## Sr4Ag4Te3SBr4 (I4mm)
HSE06 results
remark: doubtful: the cell and its end members may not have kept one structure
enthalpy of mixing ΔH_mix from the P4/nmm end members SrAgTeBr and SrAgSBr: 6.154 meV atom⁻¹